Simulation summary

titanium aluminum nitride TiAlN2 (P-4m2) by PET-OMAD-S (machine-learned potential) (remark: without LO-TO splitting) => highest-frequency Γ mode without LO–TO splitting 652 cm⁻¹
thallium yttrium sulfide TlYS2 (R-3m) by WC (remark: without LO-TO splitting) => highest-frequency Γ mode without LO–TO splitting 271 cm⁻¹
Sr-Al compound SrAl4 (I4/mmm) by r2SCAN (remark: without LO-TO splitting) => highest-frequency Γ mode without LO–TO splitting 370 cm⁻¹
tantalum molybdenum nitride Ta2MoN3 (P-6m2) by r2SCAN (remark: without LO-TO splitting) => highest-frequency Γ mode without LO–TO splitting 605 cm⁻¹
Al4SbAs3 (I-42m) by PBEsol (remark: without LO-TO splitting) => highest-frequency Γ mode without LO–TO splitting 368 cm⁻¹
magnesium zinc telluride Mg2ZnTe3 (I-4m2) by PET-OMAD-S (machine-learned potential) (remark: without LO-TO splitting) => highest-frequency Γ mode without LO–TO splitting 288 cm⁻¹
HfPtSi (F-43m) by PET-OMat-S (machine-learned potential) (remark: without LO-TO splitting) => highest-frequency Γ mode without LO–TO splitting 258 cm⁻¹
pyrite-type RuS2 by PET-OMAD-S (machine-learned potential) (remark: without LO-TO splitting) => highest-frequency Γ mode without LO–TO splitting 421 cm⁻¹